Computed values

At the optB86b-vdW level, Ta2TcSbS6 [C2/m] shows a magnetic moment of 0.00 μB per atom.
At the r2SCAN level, LiGaAl2 [P4/mmm] shows a volume of 15.7 Å³ per atom.
According to r2SCAN+rVV10, Au2Ga5Sb [P-3m1] has a density of 8.32 g/cm³, an energy above competing phases of 44 meV/atom, a cohesive energy of 3.36 eV/atom and a states at Fermi level of 0.21 per eV per atom.
According to r2SCAN with spin-orbit coupling, Lu2AgCuTe4 [Cm] has a spin splitting at the conduction edge in r2SCAN of 2 meV, a Rashba coefficient of the conduction edge in r2SCAN of 0.09 eV Å, a share of the conduction edge's spins on one axis in r2SCAN of 66 %, an overall share of the conduction edge's spins on one axis in r2SCAN of 61 % and a valley splitting of the valence edge in r2SCAN of 0.000 meV.